At the hybrid DFT (HSE06) level, trigonal SiGe (P3m1, no. 156) shows a calculated direct band gap of 1.381 eV.